- GaN, Cr substitutional on Ga (Cr_Ga), charge 0, spin 3/2, about C1 symmetry, nucleus: Ga with 4 N at 1.94 to 1.95 Å, 3.21 Å from the atom with the most spin: r²SCAN on HSE06 geometries (remark: the isotropic part lacks core polarization; in a test radical the isotropic part was over 25% off the all-electron value) isotropic ⁶⁹Ga hyperfine coupling a 38.1 MHz, axial ⁶⁹Ga hyperfine coupling b (A∥ = a + 2b) 1.55 MHz